Simulation summary

An O atom (bonded to 1 In, 1 Ga and 2 Zn; 2.72 Å from the defect) at an O vacancy holding two H (charge 0; as two H on metals; the missing O was bonded to 4 In; nearest metals In at 2.1 Å, In at 2.3 Å, In at 2.3 Å, In at 2.5 Å and Zn at 3.5 Å) in low-density a-InGaZnO4 model with ρ = 5.53 g·cm⁻³ was studied in LAK on r2SCAN geometries (remark: such values missed their lab check; a learned potential made the glass; the structure isn't a minimum in HSE06), where its C_Q (e²qQ/h) of ¹⁷O equals 3.25 MHz.